{"compound": "SiO2 (nitrided) on SiC (4H polytype, polar planes)", "system": "O atom (bonded to 2 Si at 1.63 to 1.64 Å with an angle of 115°; 5.7 Å into the amorphous SiO2 from the interface at the C face (000-1) of 4H-SiC) in a stack", "method": "HSE06", "remark": "one small model of the interface", "intrinsic-atomic-orbital (IAO) charge of O (ground state) [e]": -0.93}
{"compound": "HfO4Si", "space_group": "I4_1/amd, No. 141", "system": "oxygen divacancy, charge -3, spin 1/2, about C1 symmetry, nucleus: Si with 4 O at 1.59 to 1.64 Å, 3.21 Å from the atom with the most spin", "method": "HSE06", "remark": "the isotropic part lacks core polarization", "principal ²⁹Si hyperfine value (smallest in size) [MHz]": -19.6, "principal ²⁹Si hyperfine value (middle in size) [MHz]": -19.9, "principal ²⁹Si hyperfine value (largest in size) [MHz]": -23.6}
{"compound": "a-In–Ga–Zn–O with cation ratio In:Ga:Zn = 4:2:3", "system": "Zn atom (bonded to 4 O; 3.76 Å from the defect) at an O vacancy holding one H (charge +1; as H on metal; the missing O was bonded to 3 In and 1 Zn; nearest metals In at 1.9 Å, Zn at 2.0 Å, In at 2.5 Å, In at 3.1 Å and Zn at 3.5 Å)", "method": "r2SCAN", "remark": "such values missed their lab check; a learned potential made the glass", "quadrupole coupling C_Q of ⁶⁷Zn [MHz]": 9.5, "field-gradient asymmetry η": 0.64}
{"compound": "β-N4Si3", "space_group": "P6_3/m, No. 176", "system": "N-site C, charge +1, on the N site with 3 Si at 1.73 Å, atom: Si with 3 N at 1.72 to 1.73 Å and 1 C at 1.90 Å, 1.9 Å from the defect", "method": "HSE06 ΔSCF on r2SCAN geometries", "remark": "such values missed their lab check; the frozen core may make Si's shifts 10 to 20% too large", "core-level Si 2p binding-energy shift (relative to the perfect crystal) [eV]": 0.26}
{"compound": "clean Rh(111)", "system": "surface Rh atom (bonded to 9 Rh, and to C of the adsorbate; level with the adsorbate-free surface's top heavy atom; one of 3 alike) beside reacted AlMe2(OiPr) (split into C4H10AlO (on Rh) and CH3 (on Rh)), coverage 1.01 per nm²", "method": "r2SCAN on r2SCAN+rVV10 geometries", "remark": "other products may be lower", "Bader charge of Rh (ground state) [e]": 0.04, "Bader charge of Rh (with the core hole, counting its charge) [e]": -0.07}
{"compound": "Br⁻ production by DEA to gas-phase ZrClBr3 with ZrClBr2 as the neutral fragment", "method": "PBE0-D3(BJ)//ωB97X-D3(BJ)", "remark": "not checked against measurements", "thermochemical threshold energy at 0 K [eV]": 0.94}
{"compound": "Si(100)-(2×1) with one Si–NH2 and one Si–H on every dimer (same-side NH2 ordering along the row)", "system": "reaction N-H* + AlMe2(OiPr) → N-AlMe(OiPr)* + CH4 (first ligand exchange), 1.18 nm² cell", "method": "HSE06-D3(BJ)//r2SCAN+rVV10", "remark": "its k-points omit Γ, so the gap may be too wide", "lowest unoccupied level of the slab (after the step, with any gaseous product gone, relative to vacuum) [eV]": -2.42}
{"compound": "H interstitial defect in amorphous InGaZnO4", "system": "mean over sites", "method": "HISS", "remark": "a learned potential made the glass; not checked against measurements", "transition level below conduction band (+1/-1, counting only the hydride at -1) [eV]": -0.56}
{"compound": "TiN(001)/a-Al2O3/TiN(001) MIM structure with 5.2 added oxygen atoms per nm²", "system": "Ti atom (bonded to 5 N at 2.05 to 2.16 Å; 2.2 Å from the defect's centre; 4.3 Å into the electrode from the electrode's outer plane) at an N vacancy (4.3 Å into the electrode from the electrode's outer plane) in a stack", "method": "PBEsol ΔSCF on r2SCAN geometries", "remark": "atoms' shifts narrowly missed their lab check; one small model of the interface; the stack has a lower, rebuilt form", "core-level Ti 2p binding-energy shift (relative to the same atom without the defect) [eV]": -0.31, "initial-state part of the Ti 2p shift (relative to the same atom without the defect) [eV]": -0.33, "final-state (screening) part of the Ti 2p shift (relative to the same atom without the defect) [eV]": 0.02}
{"compound": "gaseous Ir(EtCp)⁻", "system": "quartet, anion of: (ethylcyclopentadienyl)iridium", "method": "ωB97M-V//ωB97X-D3(BJ)", "electronic energy of the doublet relative to the quartet [eV]": 0.60}
{"compound": "free-standing rutile (P42/mnm) GeO2(101) slab with 6 cation layers", "system": "2×1 cell, with 1 NH3 taken up on each face per 46 Å² cell", "method": "one-shot HSE06 on r2SCAN+rVV10 orbitals and geometries", "remark": "not checked against measurements; sensitive to the arrangement of H; the k-mesh can miss a band edge", "electron affinity (from the bulk band edge, mean of both faces) [eV]": 3.29}
{"compound": "monoclinic ZrO2, space group P21/c, with Y on 6.25% and Ta on 6.25% of cation sites", "system": "clamped to the polar phase's (001) plane at -2% biaxial strain, in its own lowest orientation, one quasi-random Zr28Y2Ta2O64 cell", "method": "r2SCAN", "remark": "not checked against measurements", "shortest edge of the pseudocubic cell [Å]": 4.978, "middle edge of the pseudocubic cell [Å]": 5.184, "longest edge of the pseudocubic cell [Å]": 5.406}
{"compound": "MoSi2", "space_group": "I4/mmm, No. 139", "system": "slip by 1/2[1-11] on the (110) plane, between atomic planes 2.26 Å apart", "method": "RPBE on r2SCAN geometries", "remark": "not checked against measurements", "unstable stacking fault energy (also relaxed sideways) [mJ/m²]": 1947}
{"compound": "methylated a-SiO2 representing SiOCH, with surface densities of 2.8 nm⁻² for Si-CH3 and 1.4 nm⁻² for OH", "system": "reaction [C4H9O3P]H* + Ru(EtCp)(dmpd) → [C4H9O3P]Ru(EtCp)* + Hdmpd (Ru(EtCp)(dmpd) = (2,4-dimethylpentadienyl)(ethylcyclopentadienyl)ruthenium) at a full inhibitor layer of butylphosphonic acid (bound by BuPO3H2 + OH* → PC4H10O3* + H2O; 0.7 per nm²), 1.45 nm² cell, gas at 10 Pa", "method": "transition-state theory on HSE06-D3(BJ)//r2SCAN+rVV10", "remark": "not checked against measurements; from a constrained structure, not a true saddle; one patch of a glass that a learned potential made; the slab may have a lower form; the top may be a constrained point on the way into the layer; with estimated vibrations", "log10 of the net rate per site in s⁻¹, ignoring competing reactions (150 °C)": -11.9, "log10 of the net rate per site in s⁻¹, ignoring competing reactions (250 °C)": -9.9, "log10 of the net rate per site in s⁻¹, ignoring competing reactions (350 °C)": -8.5}
{"compound": "CN on Co(0001)", "method": "rev-vdW-DF2", "remark": "this method missed its lab check", "formation energy (against CH4(g), NH3(g) and H2(g)) [eV]": 1.88}
{"compound": "tetragonal (P42/nmc) HfO2 with La on 6.25% of the cation sites and compensating vacancies on 1.56% of the O sites", "system": "clamped to the polar phase's (111) plane at +2% biaxial strain, in its own lowest orientation, one quasi-random Hf30La2O63 cell", "method": "r2SCAN", "remark": "not checked against measurements; the tetragonal cell is distorted, and is tetragonal only on average", "shortest edge of the pseudocubic cell [Å]": 5.135, "middle edge of the pseudocubic cell [Å]": 5.150, "longest edge of the pseudocubic cell [Å]": 5.240}
{"compound": "the reaction cyclo[CH(O)CHCHCHCH]* → CHCHCHCHCHO* on Ni(111)", "method": "RPBE//rev-vdW-DF2", "activation barrier from the adsorbed reactant [eV]": 0.69}
{"compound": "H2(ads) + O(ads) → OH(ads) + H(ads) on Si-terminated tetragonal WSi2(112)", "method": "optB88-vdW//rev-vdW-DF2", "remark": "the same calculation in rev-vdW-DF2 missed its lab check; the surface itself rearranges", "activation barrier from the separately adsorbed reactants [eV]": 0.81}
{"compound": "Al2Ca", "space_group": "Fd-3m, No. 227", "system": "antisite Al on the Ca sublattice", "method": "RPBE + dilute-defect thermodynamics", "remark": "not checked against measurements", "effective (Arrhenius) formation energy at 300 °C (stoichiometric crystal) [eV]": 1.19, "effective (Arrhenius) formation energy at 300 °C (0.2 at.% excess Al) [eV]": 0.00, "effective (Arrhenius) formation energy at 300 °C (0.2 at.% excess Ca) [eV]": 2.88}
{"compound": "isolated system of one neutral sulfur atom and one neutral tantalum atom", "system": "lowest electronic state found, head-on collision, by centre-of-mass energy", "method": "scalar-relativistic MP2", "remark": "not checked against measurements; lacks spin-orbit coupling, which matters here; less sure, as one determinant describes the pair poorly", "distance of closest approach (at 100 eV) [Å]": 1.044}
{"compound": "reaction Ir(EtCp)* + O* → Ir(cyclo[C(CHCH3)CHCHCHCH])* + OH* on Ir(211)", "method": "r2SCAN+rVV10//rev-vdW-DF2", "remark": "this method puts whole depositions too far uphill", "reaction energy (each species adsorbed separately) [eV]": -0.72}
{"compound": "amorphous HfO2 surface bearing 6.7 OH groups per nm²", "system": "tetrakis(ethylmethylamido)hafnium adsorbed on a full inhibitor layer of butanethiol (bound by BuSH + OH* → C4H9S* + H2O; 3.3 per nm²), less one molecule per cell,, 1.19 nm² cell", "method": "transition-state theory on HSE06-D3(BJ)//r2SCAN+rVV10", "remark": "not checked against measurements; one patch of a glass that a learned potential made; with estimated vibrations", "Arrhenius activation energy of molecular desorption (250 °C) [eV]": 1.13, "log10 of the rate constant of molecular desorption in s⁻¹ (150 °C)": 6.9, "log10 of the rate constant of molecular desorption in s⁻¹ (250 °C)": 9.5, "log10 of the rate constant of molecular desorption in s⁻¹ (350 °C)": 11.3}
{"compound": "substitutional C on the Se site in freestanding 1T-ZrSe2 monolayer", "method": "HSE06", "remark": "a shallow level, mostly set by the cell's size; depends on the cell's size; one charge is never the lowest in HSE06 (negative U); such values missed their lab check", "transition level above valence band (-1/-2) [eV]": 0.43, "transition level below conduction band (-1/-2) [eV]": 0.78, "transition level relative to the vacuum level (-1/-2) [eV]": -5.75}
{"compound": "clean Ag(111)", "system": "ordered monolayer of the thiol C4H10S (R-SH → RS* + ½ H2, R = butyl), 5.56 molecules per nm², 2 per cell", "method": "rev-vdW-DF2", "remark": "not checked against measurements; without the metal adatoms that real thiolates bind", "reaction energy per molecule (from the uncoated surface and the gas, negative if favourable) [eV]": -0.92, "reaction energy per area (from the uncoated surface and the gas, negative if favourable) [eV/nm²]": -5.1}
{"compound": "bare Cu(111)", "system": "reaction Hf(NMe2)4 → C8H23HfN4* + H* (by C-H scission; Hf(NMe2)4 = tetrakis(dimethylamido)hafnium) at a full inhibitor layer of thiophene (bound by thiophene → C4H3S* + ½ H2; 4.7 per nm²), 1.48 nm² cell, gas at 10 Pa", "method": "transition-state theory on rev-vdW-DF2//r2SCAN+rVV10", "remark": "not checked against measurements; an unconfirmed saddle; the inhibitors move aside, over an unknown barrier; with estimated vibrations", "Arrhenius activation energy of the reaction from the adsorbed state (250 °C) [eV]": 1.95, "log10 of the rate constant of the reaction from the adsorbed state in s⁻¹ (250 °C)": -8.9, "log10 of the reaction probability per collision (250 °C)": -24.6}
{"compound": "reaction Ti(CH3CH(CH3)O)2* + H* → Ti(CH3CH(CH3)O)* + CH3CH(CH3)OH* on N/Ti-terminated TiN(100)", "method": "r2SCAN+rVV10//rev-vdW-DF2", "remark": "this method puts whole depositions too far uphill", "reaction energy (each species adsorbed separately) [eV]": 2.20}
{"compound": "gas-phase reaction Mg(EtCp)2 + H2O → Mg(EtCp)(OH) + EtCpH", "method": "PBE0-D3(BJ)", "remark": "not checked against measurements", "reaction enthalpy at 298 K [kJ/mol]": 43.6, "reaction entropy at 298 K and 1 bar [J/(mol K)]": 63}
{"compound": "Mo/o-Hf0.5Zr0.5O2/Mo stack in short circuit ((001)-oriented Pca2_1 film, (110)-oriented metal)", "system": "8 cation planes thick, ordered alloy, bcc Mo strained to fit the film, abrupt single-domain model, polarization counted from cubic fluorite, with Ti in place of all the outermost cations at its top interface, polarized away from the top interface", "method": "PBEsol on r2SCAN+rVV10 geometries", "remark": "not checked against measurements", "out-of-plane electric field in the film (negative if it opposes the polarization) [MV/cm]": 1.1}
{"compound": "SiC", "space_group": "P63mc", "system": "P on Si's site at the single Shockley stacking fault (4,2) on (0001), 6H polytype, Zhdanov numbers counted towards the Si face, charge +1", "method": "HSE06 on r2SCAN geometries", "remark": "not checked against measurements", "segregation energy (on the site nearest the fault plane, negative if bound, from the side of the polar fault on which the guest's energy is lower) [eV]": 0.062, "segregation energy (on the lowest site near the fault, negative if bound, from the side of the polar fault on which the guest's energy is lower) [eV]": 0.016}
{"compound": "activated complex through which VOCl3 and BH3 exchange ligands in the gas phase to form VH(O)Cl2 and BH2Cl", "system": "singlet path, step 2 of 2", "method": "ωB97X-D3(BJ)", "V-Cl distance (bond that the reaction breaks) [Å]": 2.48, "V-Cl Mayer bond order (bond that the reaction breaks)": 0.49, "B-H distance (bond that the reaction breaks) [Å]": 1.28, "B-H Mayer bond order (bond that the reaction breaks)": 0.59, "V-H distance (bond that the reaction forms) [Å]": 1.81, "V-H Mayer bond order (bond that the reaction forms)": 0.36}
{"compound": "Ruddlesden-Popper-type Sr2TiO4", "system": "(001) film clamped to the lattice of LaNiO3, space group I4/mmm, the ideal Ruddlesden-Popper cell's axes a ≤ b, single domain at 0 K and fixed strain", "method": "PBEsol", "remark": "the same calculation in r2SCAN+rVV10 missed its lab check", "mean static permittivity": 39.8, "static permittivity normal to the film": 23.1, "static permittivity along a": 48.1, "static permittivity along b": 48.1, "static permittivity along c": 23.1}
{"compound": "the gas-phase reaction Hf(CH3)2Cp2 + SiF(OSiH3)3 → Hf(CH3)Cp2F + Si(CH3)(OSiH3)3", "system": "second reactant: a molecular model of a fluoride; surface modeled: silica", "method": "r2SCAN-D4//ωB97X-D3(BJ)", "remark": "not checked against measurements", "reaction enthalpy at 298 K [kJ/mol]": -76.6}